orthorhombic intermetallic BaInSn<sub>3</sub> (space group Cmcm, No. 63) by DFT (r2SCAN) => ε<sub>2</sub> at 3 eV excluding the intraband (Drude) term 15, ε<sub>2</sub> at 5 eV excluding the intraband (Drude) term 5.2